DFT results

Compound & Space group & Method & Theoretical E_gap [eV] \\
\hline
Rb2TaNiS4 & Fddd, no. 70 & HSE06 & 2.56 \\